DFT results

transition-state theory on r2SCAN+rVV10 predicts that the reaction [C2H3O2]* + HfCp2Cl2 → Cl* + [C2H3O2]Hf(C5H5)2Cl* (HfCp2Cl2 = dichlorobis(cyclopentadienyl)hafnium) at a full inhibitor layer of acetic acid (bound by AcOH + OH* → C2H3O2* + H2O; 6.7 per nm²) on amorphous HfO2 with 6.7 OH per nm² (1.19 nm² cell, gas at 10 Pa) (remark: not checked against measurements; a higher saddle may lie on the way; an unconfirmed saddle; in the adsorbed product the ligand only bridges to the surface; one patch of a glass that a learned potential made; the product can fall back, so it assumes a further step that takes 1 s; with estimated vibrations) has a log10 of the net rate per site in s⁻¹ at 150 °C, ignoring competing reactions of -18.7, a log10 of the net rate per site in s⁻¹ at 250 °C, ignoring competing reactions of -18.0 and a log10 of the net rate per site in s⁻¹ at 350 °C, ignoring competing reactions of -17.6.
transition-state theory on ωB97M-V//r2SCAN+rVV10 gives the reaction O-H* + Ru(EtCp)2 → O-Ru(EtCp)* + EtCpH (Ru(EtCp)2 = bis(ethylcyclopentadienyl)ruthenium) at a full inhibitor layer of bis(dimethylamino)dimethylsilane (bound by SiMe2(NMe2)2 + H* → SiC4H12N* + C2H7N; 2.1 per nm²), less one molecule per cell, on amorphous SiO2 with 4.1 OH per nm² (1.45 nm² cell, gas at 10 Pa) (remark: not checked against measurements; one patch of a glass that a learned potential made; the reference layer relaxed to a lower form; the slab has a lower form; with estimated vibrations) a log10 of the net rate per site in s⁻¹ at 150 °C, ignoring competing reactions of -23.3, a log10 of the net rate per site in s⁻¹ at 250 °C, ignoring competing reactions of -18.6 and a log10 of the net rate per site in s⁻¹ at 350 °C, ignoring competing reactions of -15.4.
transition-state theory on rev-vdW-DF2//r2SCAN+rVV10 predicts that the reaction AlMe3 → C3H8Al* + H* (by C-H scission; AlMe3 = trimethylaluminium) at a full inhibitor layer of butanethiol (bound by BuSH → C4H9S* + ½ H2; 5.7 per nm²) on clean Ru(0001) (lateral cell area 1.57 nm², under 10 Pa of gas) (remark: not checked against measurements; a higher saddle may lie on the way; from a constrained structure, not a true saddle; other bonds change too; the inhibitors move aside, over an unknown barrier; the top may be a constrained point on the way into the layer; with estimated vibrations) has a log10 of the net rate per site in s⁻¹ at 150 °C, ignoring competing reactions of -30.0, a log10 of the net rate per site in s⁻¹ at 250 °C, ignoring competing reactions of -24.5 and a log10 of the net rate per site in s⁻¹ at 350 °C, ignoring competing reactions of -20.7.
transition-state theory on rev-vdW-DF2//r2SCAN+rVV10 gives the reaction BuPO3H2 → C4H10O3P* + H* (by C-H scission; BuPO3H2 = butylphosphonic acid) on clean W(110) (lateral cell area 1.13 nm², under 10 Pa of gas) (remark: this method missed its lab check on sticking probabilities; assumes that the H is carried off; with estimated vibrations) a log10 of the net rate per site in s⁻¹ at 150 °C, ignoring competing reactions of 4.3, a log10 of the net rate per site in s⁻¹ at 250 °C, ignoring competing reactions of 4.3, a log10 of the net rate per site in s⁻¹ at 350 °C, ignoring competing reactions of 4.2 and a log10 of the net rate per site in s⁻¹ at 450 °C, ignoring competing reactions of 4.1.
transition-state theory on rev-vdW-DF2//r2SCAN+rVV10 gives the reaction [C2H3O2]* + Mo(PhEt)2 → [C2H3O2]Mo(PhEt)* + PhEt (Mo(PhEt)2 = bis(ethylbenzene)molybdenum) at a full inhibitor layer of acetic acid (bound by AcOH + NH2* → C2H3O2* + NH3; 4.3 per nm²), less one molecule per cell, on amorphous Si3N4 with surface densities of 4.3 NH2 and 4.3 NH per nm² (lateral cell area 1.16 nm², under 10 Pa of gas) (remark: not checked against measurements; from a constrained structure, not a true saddle; its edge-sharing tetrahedra may be unusually reactive; one patch of a glass that a learned potential made; the constraint may raise the top; the slab has a lower form; with estimated vibrations) a log10 of the net rate per site in s⁻¹ at 150 °C, ignoring competing reactions of -16.3, a log10 of the net rate per site in s⁻¹ at 250 °C, ignoring competing reactions of -13.8 and a log10 of the net rate per site in s⁻¹ at 350 °C, ignoring competing reactions of -12.1.
transition-state theory on HSE06-D3(BJ)//r2SCAN+rVV10 predicts that the reaction O-H* + MoOCl4 → O-MoOCl3* + HCl at a full inhibitor layer of acetylacetone (enol) (bound by Hacac + OH* → C5H7O2* + H2O; 3.6 per nm²) on a-Al2O3 (7.2 OH/nm²) (lateral cell area 1.11 nm², under 10 Pa of gas) (remark: not checked against measurements; a product has no bond to the surface, and might desorb; from a constrained structure, not a true saddle; one patch of a glass that a learned potential made; the adsorbed precursor is ionized, so this holds only at about one per cell; the slab has a lower form; with estimated vibrations) has a log10 of the net rate per site in s⁻¹ at 250 °C, ignoring competing reactions of -11.6, a log10 of the net rate per site in s⁻¹ at 400 °C, ignoring competing reactions of -9.1 and a log10 of the net rate per site in s⁻¹ at 550 °C, ignoring competing reactions of -7.5.
transition-state theory on r2SCAN+rVV10 predicts that the reaction Mo(NtBu)2(NMe2)2 → Mo(NtBu)(NMe2)2* + NtBu* (Mo(NtBu)2(NMe2)2 = bis(tert-butylimido)bis(dimethylamido)molybdenum) at a full inhibitor layer of butanethiol (bound by BuSH → C4H9S* + ½ H2; 5.9 per nm²) on bare Mo(110) (1.54 nm² cell, gas at 10 Pa) (remark: not checked against measurements; a surface atom is drawn up, over an unknown barrier; from a constrained structure, not a true saddle; the final products' energy is unknown; the top may be a constrained point on the way into the layer; with estimated vibrations) has a log10 of the net rate per site in s⁻¹ at 150 °C, ignoring competing reactions of -104.5, a log10 of the net rate per site in s⁻¹ at 250 °C, ignoring competing reactions of -85.7 and a log10 of the net rate per site in s⁻¹ at 350 °C, ignoring competing reactions of -73.0.